DFT results

formula  case  theory  remark  result
reaction Al(C2H5)2(EtCp)* → Al(C2H5)(EtCp)* + C2H5* on Al/Ni-terminated NiAl(110)  -  r²SCAN+rVV10//rev-vdW-DF2  this method puts whole depositions too far uphill; a bond is so stretched that an adsorbate may be little more than its pieces  reaction energy with each species adsorbed separately 0.25 eV
breakup of surface-bound COH into surface-bound CO and H fragments on (021)-oriented, Si-terminated C49 TiSi₂ (crystal axes chosen so that a < c < b)  -  RPBE//rev-vdW-DF2  not checked against measurements  reaction energy with each species adsorbed separately -0.72 eV
α-cristobalite SiO₂(101) with single silanols (one OH per surface Si) at 4.9 per nm²  reaction O-Zr(NMe2)3* + NH3 → O-Zr(NH2)(NMe2)2* + HNMe2 (co-reactant's ligand exchange; following O-H* + Zr(NMe2)4 → O-Zr(NMe2)3* + HNMe2; the grafted Zr is bonded to one O and one OH of the surface), 1.63 nm² cell  ωB97M-V//r²SCAN+rVV10 with a CCSD(T) cluster correction  not checked against measurements; other bonds change too  reaction energy ΔE, separated reactants → separated products -0.96 eV; energy change from separated reactants to products still adsorbed on the surface -2.01 eV; desorption energy of the gaseous product 1.05 eV
CH₃OH* + Cl* -> CH₃O* + HCl* on Ru (0001)  -  optB88-vdW//rev-vdW-DF2  not checked against measurements  reaction energy with each species adsorbed separately 1.28 eV
the reaction Ta(CH2)(CH3)2Cl2* → Ta(CH3)2Cl2* + CH2* on N-terminated ε-TaN(10-11)  -  optB88-vdW//rev-vdW-DF2  this method puts whole depositions too far uphill  reaction energy with each species adsorbed separately -0.46 eV
NH₃* + F* -> NH₂* + HF* on Ir (211)  -  RPBE//rev-vdW-DF2  not checked against measurements  reaction energy with each species adsorbed separately 0.20 eV
buckled-dimer p(2×2) phase of the clean (100) face of silicon  reaction Si3H8 → SiH(SiH3)2* + H*, 1.18 nm² cell  r²SCAN+rVV10  not checked against measurements  reaction energy before product desorption, relative to the separated reactants -2.49 eV
reaction Rh(acac)(CO)2* + O* → Rh(CO)2* + CH3C(O)2CHC(CH3)O* on Rh(211)  acac: acetylacetonate  RPBE//rev-vdW-DF2  this method puts whole depositions too far uphill  reaction energy with each species adsorbed separately 1.18 eV